DFT results

1. 4H-carborundum, boron–phosphorus defect pair (B_C–P_Si), 4H polytype, charge +1, spin 1/2, on the quasi-cubic site of C and the quasi-cubic site of Si, about C1 symmetry, nucleus: P with 3 C at 1.82 Å and 1 B at 1.87 Å, part of the defect, 1.87 Å from the atom with the most spin: DD-PBE0 on HSE06 geometries Voronoi spin population of the atom 0.005 electrons
2. monoclinic hafnium(IV) oxide, lutetium–zirconium defect pair (Lu_Hf–Zr_Hf), charge 0, spin 1/2, about C1 symmetry, nucleus: Hf with 7 O at 2.04 to 2.20 Å, 2.11 Å from the atom with the most spin: HSE Voronoi spin population of the atom -0.015 electrons, N_s↑ − N_s↓ in the atom's PAW sphere -0.001 electrons, integrated p spin density inside the atomic PAW sphere -0.001 electrons, d-projected spin magnetization within the atom's PAW sphere -0.016 electrons